Computed values

HSE06-D3(BJ)//r²SCAN+rVV10 predicts that the reaction [C5H7O2]* + Mo(CO)6 → [C5H7O2]Mo(CO)5* + CO at a full inhibitor layer of acetylacetone (enol) (bound by Hacac + NH2* → C5H7O2* + NH3; 3.4 per nm²) on a-Si₃N₄ with an areal density of 4.3 per nm² for NH₂ and 4.3 per nm² for NH (simulation cell cross-section 1.16 nm²) (remark: not checked against measurements; its edge-sharing tetrahedra may be unusually reactive; one patch of a glass that a learned potential made; the slab has a lower form) has an ETS relative to the separated reactants of 0.68 eV, an ETS − EIS, with the adsorbed state as initial state (IS) of 1.19 eV, an energy change of reaction from isolated reactants to adsorbed products of 0.34 eV and an energy of the separated products relative to the separated reactants of 0.27 eV. G₀W₀@r²SCAN + r²SCAN relaxation energies gives an arsenic substitutional on aluminum in rhombohedral aluminum trifluoride (remark: an unsure finite-size correction; the host's gap may be too narrow; not converged with the cell's size; not checked against measurements) a trap level Et − Ev (2+/0) of 5.48 eV and a trap level Et − Ev (2-/3-) of 11.97 eV.